First-principles data

Q: What does HSE06+D3 give for WO2 [P63/mmc]?
A: The calculated minimum direct energy gap is 2.38 eV, the volumetric mass density is 10.84 g/cm³ and the decomposition energy ΔEd (compound minus competing phases) is 46 meV/atom.
Experimentally, WO2 (monoclinic, P21/c) has a density of 10.8 g/cm³ (298 K).

Task: estimate the hybrid DFT (HSE06) result for F6 K2 Sn1 [P4₂/mnm].
Answer: calculated minimum direct energy gap 7.85 eV and calculated SOC-corrected band gap 7.85 eV

Task: estimate the hybrid DFT (HSE06) result for CuInSnTe4 [I-4].
Answer: calculated minimum direct energy gap 0.70 eV

Task: estimate the hybrid DFT (HSE06) result for HfSnS3 [R-3].
Answer: calculated minimum direct energy gap 1.73 eV

Q: What does r2SCAN+rVV10 give for K2ZrS3 [Cmc21]?
A: The calculated minimum direct energy gap is 2.13 eV.

Q: What does hybrid DFT (HSE06) give for F3 Y1 [P3̄m1]?
A: The calculated minimum direct energy gap is 9.99 eV.

Q: What does r2SCAN+rVV10 give for CaY2Se4 [Cmmm]?
A: The calculated minimum direct energy gap is 0.48 eV.

Task: estimate the DFT (r2SCAN) result for Ba2 Bi1 Ca1 P1 [P6̄m2].
Answer: calculated minimum direct energy gap 0.70 eV